Simulation summary

Cr4NiGaS8 [I-4m2]
functional: optB88-vdW
near-Fermi-level density of states (DOS, window half-width ≈ 0.4 eV): 0.439 states/eV per atom
spin polarization near E_F: 58.77 %
maximum spin magnetic moment on a single atom: 2.744 μ_B

Sc3CoAg2 [Cmmm], neutral vacant silver site (next to 6 Ag and 8 Sc), cell size N_atoms = 36
functional: PBEsol
near-Fermi-level density of states (DOS, window half-width ≈ 0.4 eV): 0.808 states/eV per atom

YIrSi3 [I4mm]
functional: PBEsol
near-Fermi-level density of states (DOS, window half-width ≈ 0.4 eV): 0.297 states/eV per atom

ZrNbMo [Imma], neutral molybdenum on the zirconium site, cell size N_atoms = 36
functional: HSE06
near-Fermi-level density of states (DOS, window half-width ≈ 0.4 eV): 0.813 states/eV per atom

Ag3SiTe4 [Pmn21]
functional: HSE06
near-Fermi-level density of states (DOS, window half-width ≈ 0.4 eV): 0.467 states/eV per atom

W2Mo2Si6GeC9 [Cm], long dopant–dopant distance
functional: rev-vdW-DF2
near-Fermi-level density of states (DOS, window half-width ≈ 0.4 eV): 0.387 states/eV per atom

Ti6MoCo5 [Immm]
functional: BEEF-vdW
near-Fermi-level density of states (DOS, window half-width ≈ 0.4 eV): 0.880 states/eV per atom
spin polarization near E_F: 20.62 %
maximum spin magnetic moment on a single atom: 0.786 μ_B

Pd14AuBi [P4/mmm], neutral vacant palladium site (site 5 of 5), cell size N_atoms = 32
functional: HSE06
near-Fermi-level density of states (DOS, window half-width ≈ 0.4 eV): 0.884 states/eV per atom